Calculated properties

Pt<sub>2</sub>Ge (space group P31m, No. 157), Va<sub>Pt</sub> (q = 0) center (10-fold site), 27-atom supercell / LDA / near-Fermi-level density of states (DOS, window half-width ≈ 0.4 eV): 0.250 states/eV per atom